Simulation summary

[SG4] C10H6Te2 in P-1: computed min. direct gap = 2.148 eV
[HSE06 hybrid DFT] WRb2ClI2Br3 in Fmm2, uniaxial strain ε = +0.5% along [100] (remark: doubtful): computed min. direct gap = 0.290 eV
[HSE06 hybrid DFT] Ga4SbAs3 in Cm, uniaxial strain ε = +1.5% along [001]: computed min. direct gap = 0.396 eV, strain energy = 1.910 meV atom⁻¹, uniaxial tensile stress (negative in compression) = 1.688 GPa [experiment: GaAs0.75Sb0.25 (alloy, F-43m): band gap = 1.08 eV (film, 300 K, photoemission)]
[rVV10] C12H4N2Se2 in P-1, at the lattice parameters of C12H4N2S2: computed min. direct gap = 0.226 eV